HSE06 on r²SCAN geometries gives a Zn atom (bonded to 4 O; 3.51 Å from the defect) at an O vacancy holding one H (charge -1; as H on metal; the missing O was bonded to 3 In and 2 Zn; nearest metals In at 1.8 Å, Zn at 2.1 Å, In at 2.3 Å, In at 2.8 Å and Zn at 2.9 Å) in amorphous indium zinc oxide with an atomic In:Zn ratio of 1:2 (remark: such values missed their lab check; a learned potential made the glass; it may ionize in a larger cell; metals trap two of the electrons, and in HSE06 such forms are almost never as stable as charge +1) a QCC C_Q for Zn-67 of -18.1 MHz.
HSE06 on r²SCAN geometries gives a Zn atom (bonded to 3 O and 1 H; to 4 O without the defect; 1.67 Å from the defect) at an O vacancy holding two H (charge 0; as two H on metals; the missing O was bonded to 4 Zn; nearest metals Zn at 1.9 Å, Zn at 1.9 Å, Zn at 2.3 Å, Zn at 2.4 Å and Zn at 3.1 Å) in amorphous indium zinc oxide with an atomic In:Zn ratio of 1:5 (remark: such values missed their lab check; a learned potential made the glass) a QCC C_Q for Zn-67 of 24.1 MHz.
r²SCAN predicts that a Zn atom (bonded to 4 O; 3.61 Å from the defect) at an O vacancy holding one H (charge -1; as H on metal; the missing O was bonded to 1 Ga and 3 Zn; nearest metals Ga at 1.8 Å, Zn at 2.0 Å, Zn at 2.0 Å, Zn at 2.6 Å and In at 3.3 Å) in amorphous In-Ga-Zn oxide (In:Ga:Zn = 1:3:6) (remark: such values missed their lab check; a learned potential made the glass; it may ionize in a larger cell; metals trap two of the electrons, and in HSE06 such forms are almost never as stable as charge +1) has a QCC C_Q for Zn-67 of 22.3 MHz and an EFG tensor asymmetry of 0.23.
HSE06 on r²SCAN geometries predicts that a Zn atom (bonded to 4 O; 3.58 Å from the defect) at an O vacancy (charge +2; the missing O was bonded to 1 In and 2 Zn; nearest metals Zn at 2.0 Å, In at 2.1 Å, Zn at 2.4 Å, Zn at 3.4 Å and Zn at 3.4 Å) in amorphous In-Zn oxide (In:Zn = 1:1) (remark: such values missed their lab check; a learned potential made the glass; includes a lasting rearrangement of the glass) has a QCC C_Q for Zn-67 of 22.6 MHz.
HSE06 on r²SCAN geometries gives a Zn atom (neighbours O at 1.88, 1.92 and 1.94 Å; H at 1.85 Å; nearest metal Ga at 2.88 Å; 1.85 Å from the defect) at an O vacancy holding one H (charge +1; as H on metal; the missing O was bonded to 1 In and 2 Zn; nearest metals Zn at 1.9 Å, Zn at 2.0 Å, In at 2.1 Å, In at 3.3 Å and Ga at 3.4 Å) in amorphous mixed oxide of indium, gallium and zinc in the atomic proportions 3:1:2 (remark: such values missed their lab check; a learned potential made the glass; the sign means little, as η is near 1) a QCC C_Q for Zn-67 of 24.2 MHz and an EFG tensor asymmetry of 0.93.
LAK on r²SCAN geometries gives a Zn atom (bonded to 4 O; 3.53 Å from the defect) at interstitial H (charge +1; as a hydroxyl; nearest metals Ga at 2.4 Å, Ga at 2.5 Å, Ga at 2.6 Å, Zn at 2.9 Å and Zn at 3.1 Å) in amorphous Ga-Zn oxide (Ga:Zn = 1:1) (remark: such values missed their lab check; a learned potential made the glass; includes a lasting rearrangement of the glass) a QCC C_Q for Zn-67 of 22.9 MHz.
r²SCAN gives a Zn atom (neighbours O at 1.91, 1.97, 2.00 and 2.13 Å; nearest metal Zn at 2.86 Å; 3.69 Å from the defect) at an O vacancy (charge +2; the missing O was bonded to 1 Ga and 3 Zn; nearest metals Zn at 2.3 Å, Zn at 2.8 Å, Zn at 3.3 Å, Zn at 3.3 Å and Zn at 3.6 Å) in amorphous gallium zinc oxide with an atomic Ga:Zn ratio of 1:2 (remark: such values missed their lab check; a learned potential made the glass; includes a lasting rearrangement of the glass) a QCC C_Q for Zn-67 of 24.4 MHz and an EFG tensor asymmetry of 0.26.
HSE06 on r²SCAN geometries predicts that a Zn atom (bonded to 4 O; 3.78 Å from the defect) at interstitial H (charge -1; as a hydroxyl; nearest metals Zn at 2.1 Å, Zn at 2.3 Å, Zn at 2.4 Å, In at 2.5 Å and In at 2.7 Å) in amorphous mixed oxide of indium, gallium and zinc in the atomic proportions 2:1:3 (remark: such values missed their lab check; a learned potential made the glass; the structure isn't a minimum in HSE06; metals trap two of the electrons, and in HSE06 such forms are almost never as stable as charge +1; includes a lasting rearrangement of the glass) has a QCC C_Q for Zn-67 of 22.5 MHz.
r²SCAN gives a Zn atom (bonded to 3 O; to 4 O without the defect; 1.61 Å from the defect) at an O vacancy with one H 2.5 Å away (charge -1; as H on metal; the missing O was bonded to 1 Ga and 3 Zn; the metals nearest to the vacant site are Ga at 1.6 Å, Zn at 1.6 Å, Zn at 1.7 Å, Zn at 2.5 Å and Ga at 3.2 Å) in amorphous gallium zinc oxide with an atomic Ga:Zn ratio of 1:5 (remark: such values missed their lab check; a learned potential made the glass; metals trap two of the electrons, and in HSE06 such forms are almost never as stable as charge +1) a QCC C_Q for Zn-67 of 30.6 MHz and an EFG tensor asymmetry of 0.62.
r²SCAN predicts that a Zn atom (bonded to 4 O; 3.26 Å from the defect) at an O vacancy (charge +2; the missing O was bonded to 3 In; nearest metals In at 2.1 Å, In at 2.5 Å, In at 2.8 Å, Zn at 3.0 Å and Zn at 3.3 Å) in amorphous indium zinc oxide with an atomic In:Zn ratio of 2:1 (remark: such values missed their lab check; a learned potential made the glass; includes a lasting rearrangement of the glass) has a QCC C_Q for Zn-67 of -10.4 MHz and an EFG tensor asymmetry of 0.30.
HSE06 on r²SCAN geometries predicts that a Zn atom (bonded to 4 O; 3.90 Å from the defect) (the lower in coupling of 2 such) at an O vacancy with one H 3.5 Å away (charge -1; as H on metal; the missing O was bonded to 1 In and 3 Zn; the metals nearest to the vacant site are Zn at 1.5 Å, Zn at 2.0 Å, Zn at 2.1 Å, In at 2.1 Å and In at 3.5 Å) in amorphous indium zinc oxide with an atomic In:Zn ratio of 1:3 (remark: such values missed their lab check; a learned potential made the glass; it may ionize in a larger cell; metals trap two of the electrons, and in HSE06 such forms are almost never as stable as charge +1; the sign means little, as η is near 1) has a QCC C_Q for Zn-67 of -19.7 MHz.
LAK on r²SCAN geometries predicts that a Zn atom (bonded to 4 O; to 5 O without the defect; 2.37 Å from the defect) at an O vacancy holding one H (charge -1; as H on metal; the missing O was bonded to 2 In and 2 Zn; nearest metals In at 1.7 Å, Zn at 1.9 Å, In at 2.1 Å, Zn at 2.4 Å and Ga at 3.4 Å) in amorphous InGaZnO4 (cooled at 3 K/ps) (remark: such values missed their lab check; a learned potential made the glass; it may ionize in a larger cell; metals trap two of the electrons, and in HSE06 such forms are almost never as stable as charge +1) has a QCC C_Q for Zn-67 of 24.6 MHz.